DFT results

| Crystal | Symmetry | System | Theory | Remark | Result |
|---|---|---|---|---|---|
| Si2CN4 | Aea2 | Ir substituting for Si, 25% Ir | MS-B86bl | - | total spin moment ms of the cell 1 Bohr magnetons; maximum local spin moment 0.501 Bohr magnetons |
| tetragonal Sc3Ir2Zn | P4/mmm | (101) surface, 9.1 Å thick film | HSE12 | - | calculated Eg 0.00 eV |
| cubic NpS (neptunium monosulfide) | Fm-3m | (001) surface, 13.5 Å thick film | r2SCAN | - | workfunction 2.50 eV |
| monoclinic MgGe2O5 | C2/c | - | r2SCAN | - | formation energy per atom -2.15 eV per atom |
| K2PbSSe | P-1 | neutral S-on-Se antisite, 30-atom cell, from the pure elements | r2SCAN | - | formation energy E_f 0.04 eV |
| KNa2Au3As2 | R-3m | - | r2SCANh | - | atomic volume 23.9 Å³/atom |
| tetragonal RuIrCuAl | P4mm | - | PBEsol | - | atomic volume 13.0 Å³/atom |
| PtIn2 | Fm-3m | Pb substituting for Pt, 1 in 8 | r2SCAN | - | cell parameter a 6.497 Å; mean distance between the dopant and its 8 nearest neighbours 3.046 Å; atomic volume change ΔΩ/Ω0 4.064 % |
| cubic PdAuIn2 | Fm-3m | - | MACE-MPA-0 (machine-learned potential) | - | atomic volume 19.4 Å³/atom |
| WC-type niobium mononitride | - | molybdenum-for-niobium substitution (Mo_Nb), 1/18 substitution | r2SCAN | - | density of states within about 0.4 eV of the Fermi energy 0.085 states/eV per atom |
| monoclinic EuSnF7 | P21 | - | PBEsol+SOC | - | maximum local spin moment 5.867 Bohr magnetons; maximum absolute m_orb over all atomic sites 1.628 Bohr magnetons |
| monoclinic Sr2Ag2ZrSe2S3 | C2/m | - | BLYP | doubtful: it includes the strain energy of another functional's geometry | Sr2Ag2ZrS5–Sr2Ag2ZrSe5 mixing energy (C2/m endmembers as reference) 14.46 meV per atom |
| rhombohedral Cd4HgS2Se3 | R3m | - | TASK | - | harmonic mean of the directional hole effective masses 0.329 m₀ |
| tetragonal Y2Ni3InGe4 | P-4m2 | - | HSE12 | - | calculated Eg 0.00 eV |
| tetragonal Ta4Ru | I4/m | (100) surface, 7.2 Å thick film | PET-MAD-S 1.6 (machine-learned potential) | - | surface formation energy 2.88 J/m² |
| rhombohedral Au2SnSb | R-3m | (10-10) surface, 11.7 Å thick film | r2SCAN | doubtful: the cell, or its vacuum, may be too small for this result | surface formation energy 0.67 J/m² |
| trigonal Na3CrCl6 | P-31c | selenium-for-chlorine substitution (Se_Cl), 1/24 substitution | MACE-MPA-0 (machine-learned potential) | - | energy of substitution 2.56 eV |
| orthorhombic MgCd2SSe2 | Imm2 | - | vdW-DF | doubtful: it includes the strain energy of another functional's geometry | formation energy per atom -0.95 eV per atom |
| Sn2STe | Pmc21 | (010) surface, 13.8 Å film | PBEsol | doubtful: the cells may differ in a second way, such as a distortion that only some of them made, so their differences needn't come from the stated change | calculated Eg 0.38 eV |
| monoclinic RbLiMoO4 (rubidium lithium molybdate) | Cc | lead-for-lithium substitution (Pb_Li), 1/4 substitution | HSE06 | - | calculated widest DOS gap near the Fermi level EF 3.154 eV; calculated gap between the highest occupied and lowest unoccupied levels 1.477 eV; total spin moment ms of the cell 1 Bohr magnetons; maximum local spin moment 0.479 Bohr magnetons |
| BaCdAsF | P4/nmm | (100) surface, 6.6 Å film | HSE06 | - | calculated direct band gap 1.422 eV |
| monoclinic Al5Ga3P4As4 | Cm | - | PBEsol | - | K0 71 GPa |
| monoclinic KZrSe2F | P21/m | - | PBEsol | - | K0 27 GPa |
| orthorhombic Pd3Te2 | Cmcm | cadmium-for-palladium substitution (Cd_Pd) (9-fold site), dopant: Cd, 8.33% | r2SCAN | - | density of states within about 0.4 eV of the Fermi energy 0.466 states/eV per atom |